{"formula": "ordered PtS0.8Se0.6Te0.6", "sg": "No. 156", "case": "neutral Se_Pt defect (site 1 of 5), 45-atom cell", "xc": "r²SCAN+D3(BJ)", "mean outward shift of the defect site's first shell of neighbours [Å]": 0.141, "largest shift of a host atom [Å]": 0.211}
{"formula": "Sc2ZrPd3(110) surface", "sg": "No. 123", "case": "9.1 Å film", "xc": "PET-OMAD-S (machine-learned potential)", "surface energy [J/m²]": 1.23}
{"formula": "Hf2PS2", "sg": "No. 12", "xc": "r²SCAN+D3(BJ)", "volume [Å³ per atom]": 20.2}
{"formula": "Fe2Rh3Au3Al4", "sg": "No. 139", "xc": "r2SCAN", "density of states within about 0.4 eV of the Fermi level [states/eV per atom]": 0.436, "spin polarisation near the Fermi level [%]": -37.00, "largest spin moment on one atom [μB]": 3.191}
{"formula": "La2GaAl5", "sg": "Amm2", "xc": "optB88-vdW", "density of states within about 0.4 eV of the Fermi level [states/eV per atom]": 0.348}
{"formula": "WPtAu", "sg": "P4/nmm", "case": "(001) surface, 12.3 Å film", "xc": "vdW-DF3-opt2", "density of states within about 0.2 eV of the Fermi level [states/eV per atom]": 0.359}
{"formula": "Ga8Te3Se5", "sg": "Cm", "case": "sheet, 1 layer", "xc": "r²SCAN-L", "remark": "doubtful: it includes the strain energy of another functional's geometry", "formation energy [eV per atom]": -0.54}
{"formula": "LiZrRhSn", "sg": "F-43m", "case": "Co substituting for Rh, 1 in 8", "xc": "AM05", "remark": "doubtful: it includes the strain energy of another functional's geometry", "substitution energy [eV]": 1.04}
{"formula": "1T-NbSe2", "sg": "No. 164", "case": "Zr_Nb defect, 11.1% Zr", "xc": "vdW-DF", "density of states within about 0.4 eV of the Fermi level [states/eV per atom]": 0.558}
{"formula": "ordered Zr0.25Ti0.75PtPd2", "sg": "No. 139", "xc": "PBEsol", "transverse speed of sound in a polycrystal [km/s]": 2.881, "elastic Debye temperature [K]": 389.3}
{"formula": "ordered AlAs0.5Sb0.5", "sg": "No. 166", "case": "Bi_Sb defect, 1 in 13", "xc": "r2SCAN", "lattice constant a [Å]": 3.802, "lattice constant c [Å]": 19.95, "mean distance from the doped site to its 6 nearest neighbours [Å]": 2.969, "change in volume per atom [%]": 0.461}
{"formula": "MgBe5NiO8", "sg": "Immm", "xc": "PBEsol", "hole mass (harmonic mean over directions) [m_e]": 1.151, "highest zone-centre vibration of the computed cell [cm⁻¹]": 847.4}
{"formula": "Nb4IrPd3Si4", "sg": "Pm", "case": "neutral Si vacancy (site 4 of 4), 24-atom cell", "xc": "PBEsol", "density of states within about 0.4 eV of the Fermi level [states/eV per atom]": 0.551}
{"formula": "rock-salt GaP(001) surface", "sg": "No. 225", "case": "10.2 Å film", "experiment": "GaP (zinc-blende, F-43m): surface energy = 1.9 J/m² ((110) face)", "xc": "rSCAN", "remark": "doubtful: it includes the strain energy of another functional's geometry", "surface energy [J/m²]": 0.40}
{"formula": "SnGe5", "sg": "No. 25", "case": "neutral Ge_Sn defect, 24-atom cell, Sn-rich", "xc": "r²SCAN+SOC", "remark": "doubtful: it includes the strain energy of another functional's geometry", "formation energy [eV]": -0.17}
{"formula": "MgSO4", "sg": "No. 31", "case": "Li_Mg defect, 1 in 4", "xc": "AM05", "net spin moment of the cell [μB]": 0.980, "largest spin moment on one atom [μB]": 0.121}
{"formula": "Y3Ir2In4", "sg": "No. 174", "case": "neutral H_i defect, 27-atom cell", "xc": "HSE06", "density of states within about 0.4 eV of the Fermi level [states/eV per atom]": 0.445}
{"formula": "stannite Cu2CdSnS4", "case": "Pd_Cu defect, 1 in 8", "xc": "r2SCAN", "substitution energy [eV]": 1.02}
{"formula": "Pd3InSn", "sg": "C2/m", "case": "(100) surface, 14.6 Å film", "xc": "HSE06", "remark": "doubtful: it includes the strain energy of another functional's geometry", "surface energy [J/m²]": 0.89}
{"formula": "CaRu2Ga3", "sg": "No. 63", "case": "Pd_Ru defect, 1 in 8", "xc": "HSE06", "substitution energy [eV]": -0.99}
{"formula": "ordered In0.5GaAl0.5O3", "sg": "No. 148", "xc": "HSE06", "calculated widest gap near the Fermi level [eV]": 4.400, "calculated gap between filled and empty levels [eV]": 4.400}
{"formula": "Y2O3", "case": "(001)-cut slab, about 13 Å thick", "xc": "PBEsol", "lattice constant a [Å]": 3.297, "lattice constant b [Å]": 5.935, "mean distance to the nearest neighbour [Å]": 2.196, "height between the outermost atoms [Å]": 11.39}
{"formula": "Ta5Fe", "sg": "P4/mmm", "xc": "r²SCAN+rVV10", "magnetic moment [μB per atom]": 0.09}
{"formula": "antifluorite K2Po(111) surface", "case": "9.6 Å film", "xc": "HSE12", "calculated smallest direct gap [eV]": 2.592}
{"formula": "Ba3CrN3", "sg": "P63/m", "case": "(0001) surface, 5.4 Å film", "xc": "r2SCAN", "ionization energy [eV]": 1.92}
{"formula": "La2Y3", "sg": "No. 166", "xc": "PBEsol", "volume [Å³ per atom]": 32.2}
{"formula": "LaTa2Fe3", "sg": "No. 123", "xc": "r²SCAN+rVV10", "remark": "doubtful: a missing or small moment may come from starting with too little spin, or none", "formation energy [eV per atom]": 0.22}
{"formula": "MgAgBi(110) surface", "sg": "No. 216", "case": "11.7 Å film", "xc": "PBEsol", "work function [eV]": 4.12}
{"formula": "Sr2N2Cl", "sg": "C2/c", "xc": "LDA", "calculated band gap [eV]": 0.00}
{"formula": "LaAuGa2", "sg": "No. 166", "case": "Si_Ga defect, 1 in 16", "xc": "r²SCAN+SOC", "density of states within about 0.4 eV of the Fermi level [states/eV per atom]": 0.419}
{"formula": "HfMo2O8", "sg": "No. 164", "xc": "r²SCAN+rVV10", "hole mass (harmonic mean over directions) [m_e]": 2.578}
{"formula": "TiSnTaSe6", "sg": "P3m1", "case": "P substituting for Se (site 6 of 6), 1 in 24", "xc": "PET-MAD-S 1.6 (machine-learned potential)", "remark": "doubtful: it includes the strain energy of another functional's geometry", "substitution energy [eV]": 0.89}